Simulation summary

1. TiCoGe2Si2 (R3m), neutral Si vacancy (10-fold site), 24-atom cell, from the pure elements: MS2 (remark: doubtful: it includes the strain energy of another functional's geometry) E_f 2.00 eV
2. CGe3Si3 (Cm), neutral silicon vacancy defect (Vac_Si) (site 6 of 6), 28-atom simulation cell, with respect to the elemental phases: PBE+D3 (remark: doubtful: it includes the strain energy of another functional's geometry) E_f 1.61 eV